First-principles data

Mg4S2SeTe in P3m1, -4.5% biaxial strain in the (0001) plane, other dimensions held by DFT-PBE → strain-induced change in total energy 39.21 meV per atom, mean in-plane stress (negative in compression) -5.729 GPa
MgGeO3 in R32, -1.6% biaxial strain in the (11-20) plane by DFT (r2SCAN) → strain-induced change in total energy 6.666 meV per atom, mean in-plane stress (negative in compression) -6.677 GPa
zinc oxide, [1-100] axis strained uniaxially by +2% by Tersoff (force field) → strain-induced change in total energy 1.658 meV per atom, uniaxial stress σ (positive in tension) 2.076 GPa
CdZn9 in Amm2, -0.75% biaxial strain in the (001) plane by DFT (r2SCAN) (remark: doubtful) → strain-induced change in total energy 0.680 meV per atom
CdHgPBr in Pmm2, [010] axis strained uniaxially by +1.5% by DFT-PBEsol → strain-induced change in total energy 1.699 meV per atom, uniaxial stress σ (positive in tension) 1.287 GPa
D022 tantalum trialuminide in I4/mmm, [001] axis strained uniaxially by -1% by PET-OMat-S (machine-learned potential) → strain-induced change in total energy 1.098 meV per atom, uniaxial stress σ (positive in tension) -2.310 GPa
TaMoCo6 in P4/mmm, biaxially strained by +3% in the (001) plane by MACE-MPA-0 (machine-learned potential) → strain-induced change in total energy 20.84 meV per atom, mean in-plane stress (negative in compression) 8.453 GPa
zinc telluride in P6_3mc, [0001] axis strained uniaxially by +1% by Stillinger-Weber (force field) → strain-induced change in total energy 0.534 meV per atom, uniaxial stress σ (positive in tension) 0.615 GPa
TaPt3 in Pmmn, -1% biaxial strain in the (001) plane by EAM (force field) → strain-induced change in total energy 1.777 meV per atom, mean in-plane stress (negative in compression) -1.739 GPa
In2GaAlO6 in P-6m2, [0001] axis strained uniaxially by +0.8% by SevenNet-l3i5 (machine-learned potential) → strain-induced change in total energy 0.454 meV per atom, uniaxial stress σ (positive in tension) 1.574 GPa
Ba2TiSnO6 in P4/mmm, [001] axis strained uniaxially by -1.2% by DFT (r2SCAN) → strain-induced change in total energy 1.585 meV per atom, uniaxial stress σ (positive in tension) -3.195 GPa
body-centered tetragonal tin in I4/mmm, [100] axis strained uniaxially by -3.6% by AM05 (remark: doubtful) → strain-induced change in total energy 3.721 meV per atom